[rev-vdW-DF2] bare Cu(110), ordered monolayer of the thiol C8H18S (R-SH → RS* + ½ H2, R = octyl), 3.72 molecules per nm², 1 per cell (remark: this kind of calculation missed its lab check; without the metal adatoms that real thiolates bind): monolayer thickness (from the uncoated surface's top atom to the molecules', not counting H) = 8.4 Å
[HISS] (V_O + 2F) defect near the interface of orthorhombic Hf0.5Zr0.5O2(100) on an amorphous Al2O3 layer, within non-crystalline Al2O3, 0.7 Å from interface no. 1 (remark: one site in one model; a metastable level in HSE06; the same calculation in HSE06 missed its lab check): transition level above valence band of orthorhombic Hf0.5Zr0.5O2 (+1/0) = 1.68 eV
[PBEsol on HSE06 geometries] sapphire (aluminum oxide), interstitial Ag, charge +2, spin 1/2, about Ci symmetry, nucleus: Ag with 6 O at 2.07 to 2.18 Å and 2 Al at 2.30 Å, part of the defect and with the most spin: net spin on the atom (in its Voronoi cell) = 0.408 electrons
[HISS + one-dimensional multiphonon theory with HSE06 coupling] 2H-WS2 (P63/mmc), interstitial H, net spin 1 μB at charge 0 and 0 μB at charge -1 (remark: such values missed their lab check badly, and real capture can be far faster): direct multiphonon capture cross-section at 300 K (electron capture at charge 0) = 2.2e-15 cm²